Formula & System & Functional & Remark & log10 of the rate constant of the forward reaction in s⁻¹ at 200 °C & log10 of the rate constant of the forward reaction in s⁻¹ at 300 °C & log10 of the rate constant of the forward reaction in s⁻¹ at 400 °C & log10 kb (s⁻¹ per site, unit coverages) at 300 °C \\
\hline
decomposition of CH₃CH₂I* to C₂H₅* + I* on the (0001) surface of ruthenium precovered with ethylbenzene at 1.3 molecules per square nanometer & 1.59 nm² cell, PhEt: ethylbenzene & harmonic transition-state theory on RPBE//rev-vdW-DF2 & - & 9.3 & 10.0 & 10.5 & -0.8 \\
N₂H₄* → NH₂NH* + H* on acac-precovered Ir(211) (1.6 acac/nm²) & 1.82 nm² cell, acac: acetylacetonate & harmonic transition-state theory on optB88-vdW//rev-vdW-DF2 & the same calculation in rev-vdW-DF2 missed its lab check on clean surfaces' barriers; the layer rearranges into a higher form than its reference, and a lower one may exist; the layer has a lower arrangement that the search missed; the layer rearranges into a lower form than its reference; the search may have missed a lower arrangement of the layer & 6.0 & 7.3 & 8.2 & 3.4 \\